When the (11-20) surface plane of ZnGeN2 (zinc germanium nitride) (R3m) (6.4 Å film) is calculated with DFT-LDA (remark: doubtful: it includes the strain energy of another functional's geometry), the γ_surf is 1.45 J/m². When the (10-10) surface of TaMo7 (R-3m) (5.1 Å film) is calculated with DFT (r2SCAN), the γ_surf is 3.17 J/m². We ran r2SCAN-L on a neutral Co monovacancy (VCo) in CoIrLaSi2 (I-4m2) (25-atom cell) and found that its average DOS within approximately ±0.4 eV of the Fermi level is 0.521 states/eV per atom. We ran DFT (PBEsol) on Al2ZnSc2 (100) (P4/mbm) (6.5 Å film) and found that its electron work function is 3.50 eV.